| Compound | System | Theory | Remark | Areal density of contacts between barium in the film and ruthenium in the electrode [per nm²] | Shortest Ba(film)–Ru(electrode) distance [Å] | Interatomic distance averaged over Ba(film)···Ru(electrode) contacts [Å] | Areal density of contacts between barium in the film and strontium in the electrode [per nm²] | Shortest Ba(film)–Sr(electrode) distance [Å] | Interatomic distance averaged over Ba(film)···Sr(electrode) contacts [Å] |
|---|---|---|---|---|---|---|---|---|---|
| tetragonal (P4mm) PbTiO3(001) sandwiched between RuO2-terminated SrRuO3(001) electrodes under short-circuit conditions | 17 cation planes thick, ending in PbO, cubic perovskite SrRuO3 strained to fit the film, abrupt single-domain model, with Ba in place of all the outermost cations at its top interface, polarized toward the top interface, at the interface that the polarization points toward | r2SCAN+rVV10 | not checked against measurements | 26.6 | 3.36 | 3.36 | 6.6 | 3.97 | 3.97 |